{"formula": "Fe-doped monoclinic ZrO2 (P21/c) with Fe on 18.8% of cation sites and charge-compensating vacancies on 4.69% of O sites", "case": "zero external stress, random alloy modelled by one Zr26Fe6O61 SQS", "xc": "r2SCAN+rVV10", "remark": "an electronic state is unsure", "CN_eff(Fe)": 5.0, "average bond distance of Fe to its bonded neighbors [angstrom]": 1.997, "CN_eff(Zr)": 6.5, "average bond distance of Zr to its bonded neighbors [angstrom]": 2.129, "CN_eff(O)": 3.3, "average bond distance of O to its bonded neighbors [angstrom]": 2.106}
{"formula": "gaseous GaFCl2", "xc": "PBE0-D3(BJ)", "dipole moment [D]": 0.91, "HOMO level [eV]": -9.77, "calculated HOMO/LUMO gap, ΔEH-L [eV]": 7.57, "ZPE correction to the electronic energy [kJ/mol]": 12.3, "molar entropy under standard conditions of pressure, 298 K [J/(mol K)]": 323, "harmonic frequency of the strongest IR band [1/cm]": 479}
{"formula": "amorphous SiO2 with 4.1 OH per nm²", "case": "phenylphosphonic acid adsorbed, 1.45 nm² cell", "xc": "transition-state theory on ωB97M-V//r2SCAN+rVV10", "remark": "not checked against measurements; one patch of a glass that a learned potential made; the slab has a lower form", "Arrhenius desorption activation energy of the intact molecule at 250 °C [eV]": 1.61, "lg(k_des/s⁻¹), molecular desorption, T = 150 °C": 0.6, "lg(k_des/s⁻¹), molecular desorption, T = 250 °C": 4.3, "lg(k_des/s⁻¹), molecular desorption, T = 350 °C": 6.8, "lg(k_des/s⁻¹), molecular desorption, T = 450 °C": 8.6}
{"formula": "homogeneous gas-phase silylation step AlF3 + SiH2Cl2 → Al(SiHCl2)F2 + HF", "xc": "ωB97M-V//ωB97X-D3(BJ)", "remark": "not checked against measurements", "enthalpy of reaction at 298 K [kJ/mol]": 176.6, "molar Gibbs energy change on reaction at 100 °C and a pressure of 1 bar [kJ/mol]": 176.8, "molar Gibbs energy change on reaction at 200 °C and a pressure of 1 bar [kJ/mol]": 177.5, "molar Gibbs energy change on reaction at 300 °C and a pressure of 1 bar [kJ/mol]": 178.2, "molar Gibbs energy change on reaction at 400 °C and a pressure of 1 bar [kJ/mol]": 179.0}
{"formula": "InGaZnO4 in the R3m structure with 11.1% Nb occupancy of the In positions (dopant density 1.4×10²¹ cm⁻³)", "case": "Ga and Zn ordered into separate layers, periodic C1h impurity centers in the neutral charge state, lattice vectors from r2SCAN before doping, SOC off", "xc": "HSE06 on r2SCAN geometries", "remark": "not checked against measurements; another form is close in energy, and other methods may prefer it; one dopant per cell can't show mixed charge states", "number of conduction-band electrons per donor": 1}
{"formula": "beta-BiPd", "case": "crystal structure from r2SCAN, cell edges b, a, c in order of increasing length", "xc": "PBEsol + Boltzmann transport with a constant relaxation time", "remark": "the same calculation in r2SCAN missed its lab check on Hall coefficients for a constant mean free path", "ordinary Hall coefficient R0 at 295 K in a weak field parallel to a (negative for electron-like carriers) [×10⁻¹⁰ m³/C]": 0.326, "weak-field ordinary Hall coefficient at 295 K with the magnetic field along the b axis [×10⁻¹⁰ m³/C]": 0.721, "RH (ordinary, B → 0, B ∥ c, T = 295 K, negative if electron-like) [×10⁻¹⁰ m³/C]": 3.10, "low-field ordinary Hall constant at 295 K, averaged over field directions (positive if hole-like) [×10⁻¹⁰ m³/C]": 1.38}
{"formula": "single Pt adatom on TiN(111) with 1 ML of O occupying the sites of the next N layer", "xc": "r2SCAN+rVV10", "remark": "the adatom is metastable, as it's lower once it enters or rearranges the surface; an idealized termination", "d(ad–O), shortest, most stable site [angstrom]": 1.97, "perpendicular height over the clean surface's highest atom, in the most favorable site [angstrom]": 0.93, "Bader charge in the most favourable adsorption site [e]": 0.19, "unsigned Hirshfeld spin moment of the adatom in its ground-state adsorption site [μ_B]": 0.00}
{"formula": "a-InGaZnO4 cooled at a rate of 270 × 10¹² K/s", "case": "Ga atom (bonded to 4 O; 3.25 Å from the defect) at an O vacancy (charge +2; the missing O was bonded to 2 In and 1 Zn; nearest metals Zn at 2.0 Å, In at 2.0 Å, In at 2.6 Å, Ga at 3.1 Å and Ga at 3.2 Å)", "xc": "HSE06 on r2SCAN geometries", "remark": "such values missed their lab check; a learned potential made the glass", "⁷¹Ga quadrupolar coupling constant C_Q [MHz]": 22.4}
{"formula": "polar orthorhombic (Pca21) ZrO2 with Bi on 18.8% of the cation sites and compensating vacancies on 4.69% of the O sites", "case": "stress-free, one quasi-random Zr26Bi6O61 cell, uniform polarization reversal with oxygen crossing the cation planes, through Pbcm", "xc": "DFT-r2SCAN", "remark": "the same calculation in r2SCAN+rVV10 missed its lab check; a more distorted form of the stress-free polar phase is lower; real films switch at far lower fields", "Ec,int from the path's maximum slope, forward direction [MV/cm]": 16.3, "Ec,int from the path's maximum slope, backward direction [MV/cm]": 11.1}
{"formula": "reaction TiCpCl3* + H* → TiCl3* + CpH* on Si-terminated TiSi(210) (axes b < c < a)", "xc": "optB88-vdW//rev-vdW-DF2", "remark": "this method puts whole depositions too far uphill", "reaction energy for separately adsorbed reactants and products [eV]": 0.43}
{"formula": "dissociation of CH3NH2* into CH2NH2* and H* on N-terminated ε-TaN(10-11)", "xc": "harmonic transition-state theory on RPBE//rev-vdW-DF2", "log10 of the rate constant of the forward reaction in s⁻¹ at 200 °C": 1.9, "log10 of the rate constant of the forward reaction in s⁻¹ at 300 °C": 3.7, "log10 of the rate constant of the forward reaction in s⁻¹ at 400 °C": 5.0, "base-10 logarithm of the per-site reverse rate constant in s⁻¹ at 300 °C and unit coverages": 0.4, "base-10 logarithm of the reactive sticking coefficient at 300 °C": -2.5}
{"formula": "O2 adsorbed on bare InP(110)", "case": "coverage 0.68 per nm², intact", "xc": "ωB97M-V//r2SCAN+rVV10", "remark": "the same calculation in r2SCAN+rVV10 missed its lab check; a bond of the surface opens", "energy of adsorption, negative when adsorption is favorable [eV]": -1.15}
{"formula": "hydrogen interstitial close to the amorphous Al2O3/amorphous InGaZn4O7 interface", "case": "site in a-InGaZn4O7 at 1.2 Å from interface no. 1, bound to 1 O in the +1 state and to 1 In in the -1 state, Fermi energy at the a-InGaZn4O7 valence band edge, vs. H2 molecules", "xc": "DFT-HSE06", "remark": "one site in one model; not checked against measurements", "formation energy (q = 0) [eV]": 2.48, "formation energy (q = -1) [eV]": 4.17}
{"formula": "amorphous mixed oxide of indium, gallium and zinc in the atomic proportions 1:3:2", "case": "O atom (neighbours Ga at 1.94 Å (which has 4 O), Ga at 1.94 Å (4 O), Zn at 2.11 Å (4 O), In at 2.24 Å (5 O); 3.72 Å from the defect) at an O vacancy (charge +2; the missing O was bonded to 2 In, 1 Ga and 1 Zn; nearest metals Ga at 2.1 Å, In at 2.3 Å, Zn at 2.5 Å, In at 2.7 Å and Ga at 3.6 Å), 1 eV smearing, energy calibration from the experimental ZnO peak position", "xc": "LAK with a full core hole on r2SCAN geometries", "remark": "not checked against measurements; a learned potential made the glass; includes a lasting rearrangement of the glass", "σ_peak (O K-edge absorption, 1st of 3 peaks) [Mb]": 1.29, "O K-edge absorption cross section at the 2nd of 3 peaks [Mb]": 0.82, "O K-edge XANES intensity at the top of peak 3 of 3 (as a cross section) [Mb]": 0.42}
{"formula": "diamond cubic silicon", "case": "Ga–Al complex (Ga(Si)–Al(Si)), lowest-energy structure taken separately for each charge", "xc": "DFT-r2SCAN", "minimum principal component of the elastic dipole tensor for q = 0 (positive = expansive) [eV]": -3.1, "middle principal value of the elastic dipole tensor Pij at q = 0 (positive = expands the crystal) [eV]": 10.1, "maximum eigenvalue of the elastic dipole tensor Pij for q = 0 (positive = expansive) [eV]": 10.1}
{"formula": "MoCl5/C54-TiSi2(001), clean surface", "case": "molecular adsorbate, areal density 0.64 nm⁻²", "xc": "r2SCAN+rVV10", "remark": "the thin slab distorts; the surface is metastable, as it has a lower form; at best metastable, as a reacted form is lower in r2SCAN+rVV10", "Bader net charge on the adsorbed molecule or its fragments [e]": -1.87, "adsorbate-induced work-function shift, Δφ [eV]": 1.34, "absolute net spin population of the adsorbate from Hirshfeld analysis [μ_B]": 1.04}